Computed values

When a (010) slab of monoclinic LuNbO₄ [P2/c, no. 13] (terminated by 2 O over Lu) is calculated with r²SCAN, the surface formation energy is 0.77 J m-2.
When a (010) slab of monoclinic Ca₂ZnAl₃ [Cm, no. 8] (terminated by Ca₂ZnAl₃ over Ca₂ZnAl₃) is calculated with r²SCAN, the surface formation energy is 1.05 J m-2.
We ran r²SCAN on a (101) slab of orthorhombic La₂AgBiS₅ [Pnma, no. 62] (terminated by 2 S over S) and found that its surface formation energy is 0.67 J m-2.
We ran r²SCAN on the (001) surface of ZrFe2Si2 [I4/mmm] (ending in half a plane of Zr over Si) and found that its surface formation energy is 2.25 J m-2.
We ran r²SCAN on a (011) slab of cuspidine-type La₄Ga₂O₉ (terminated by O over O and 2 Ga) and found that its surface formation energy is 0.99 J m-2.
We ran r²SCAN on a (010) slab of orthorhombic LaRh [Cmcm, no. 63] (terminated by La over Rh) and found that its surface formation energy is 0.70 J m-2.
We ran r²SCAN on a (001) slab of monoclinic Pd₂P₂O₇ [C2/c, no. 15] (terminated by half a layer of Pd over 2 O) and found that its surface formation energy is 0.70 J m-2.
When a (010) slab of monoclinic Ag₂GeTe₃ [Cc, no. 9] (terminated by Te over GeTe) is calculated with r2SCAN+rVV10, the surface formation energy is 0.39 J m-2.
We ran r²SCAN on the (110) surface of V3S4 [C2/m] (ending in S over V, S, V, S and V) and found that its surface formation energy is 0.95 J m-2.
We ran r²SCAN on the (100) surface of YScGeO5 [C2/c] (ending in O over O and YScGeO) and found that its surface formation energy is 0.70 J m-2.
When a (112) slab of tetragonal TmCo₂B₂C [I4/mmm, no. 139] (terminated by B over TmCo₂C) is calculated with r²SCAN, the surface formation energy is 1.89 J m-2.
When a (112) slab of tetragonal SrIr₂GaSi [P4/nmm, no. 129] (terminated by Si over Ir) is calculated with r²SCAN, the surface formation energy is 1.30 J m-2.
When a (331) slab of monoclinic Sc₅O₂ [C2/c, no. 15] (terminated by Sc₅O₂ over Sc₅O₂) is calculated with r²SCAN, the surface formation energy is 1.30 J m-2.
We ran r2SCAN+U on a (101̄1) slab of delafossite CoPdO₂ (terminated by half a layer of Pd over O) and found that its surface formation energy is 2.21 J m-2.
When a (101̄0) slab of hexagonal Zr₆CoAs₂ [P6̄2m, no. 189] (terminated by Zr over As) is calculated with r²SCAN, the surface formation energy is 1.62 J m-2.
We ran r2SCAN+rVV10 on the (113) surface of UP2S7 [Fddd] (ending in half a plane of S over S, half a plane of S and PS) and found that its surface formation energy is 0.50 J m-2.
We ran r²SCAN on a (001) slab of monoclinic RhRuS₄ [P2₁/c, no. 14] (terminated by 2 S over RhRu) and found that its surface formation energy is 0.70 J m-2.
We ran r2SCAN+rVV10 on a (010) slab of orthorhombic Rb₂PuCl₅ [Pnma, no. 62] (terminated by Rb over Cl) and found that its surface formation energy is 0.35 J m-2.
We ran r²SCAN on a (103) slab of tetragonal LaCo₂Ge₂ [I4/mmm, no. 139] (terminated by Co over Ge) and found that its surface formation energy is 1.14 J m-2.
When a (010) slab of orthorhombic Ti₆Ge₅ [Ibam, no. 72] (terminated by half a layer of Ge over Ti) is calculated with r²SCAN, the surface formation energy is 1.59 J m-2.
When the (101) surface of Ba3Lu2O6 [I4/mmm] (ending in LuO over O) is calculated with r²SCAN, the surface formation energy is 0.75 J m-2.
We ran r2SCAN+U on a (110) slab of triclinic NbVF₆ [P1̄, no. 2] (terminated by F over F and F) and found that its surface formation energy is 0.43 J m-2.
We ran r²SCAN on a (101̄0) slab of hexagonal La₇Pt₃ [P6₃mc, no. 186] (terminated by La over 2 La) and found that its surface formation energy is 0.85 J m-2.
We ran r²SCAN on a (100) slab of tetragonal FePdTeO₆ [P4₂nm, no. 102] (terminated by O over 2 O) and found that its surface formation energy is 1.05 J m-2.